At the rev-vdW-DF2 level, a sheet of LuTlPI (two layers, turned 180°, Tl over I) shows an a-axis length of 4.048 Å, a mean NN distance of 2.861 Å, a separation of the outermost nuclei along the surface normal of 14.48 Å and a vertical separation of the two layer centers of 9.278 Å.
At the DFT (PBE) level, CrFeCN in #187 (3:3 superlattice) shows a theoretical density of 5.734 g/cc, a mean NN distance of 1.922 Å, an a-axis length of 3.329 Å, a lattice constant c of 12.12 Å, a mean separation ⟨d⟩ between nitrogen and its 4 closest neighbors of 1.957 Å and a mean separation ⟨d⟩ between carbon and its 4 closest neighbors of 1.933 Å.
At the PBE+D2 level, ZnMnS2 in #156 shows a magnetic moment of 1.25 μB per atom.
At the LAK level, AgCuPdSn in #31 shows an atomic volume of 17.6 Å³/atom.